Calculated properties

When ferroelectric orthorhombic (Pca2_1) Hf0.5Zr0.5O2(111) sandwiched between short-circuited Pt(111) electrodes (6 cation planes thick, ordered alloy, fcc Pt strained to fit the film, abrupt single-domain model, polarization counted from cubic fluorite, with 1/2 N added for each outermost cation at its top interface, polarized away from the top interface) is calculated with r2SCAN+rVV10 (remark: not checked against measurements; an electrode reconstructed; an electrode reconstructed in the reference capacitor; includes any change in the interface's reconstruction), the formation energy with respect to the stoichiometric interface and N2 at 0 K, without corrections is 1.05 eV per N added.
When a shorted capacitor of polar (Pca21) Hf0.5Zr0.5O2 (111) between Rh(111) electrodes (6 cation planes thick, ordered alloy, fcc Rh strained to fit the film, abrupt single-domain model, polarization counted from cubic fluorite, with 1/2 N added for each outermost cation at its top interface, polarized away from the top interface) is calculated with r2SCAN+rVV10 (remark: not checked against measurements; includes any change in the interface's reconstruction), the formation energy with respect to the stoichiometric interface and N2 at 0 K, without corrections is 0.01 eV per N added.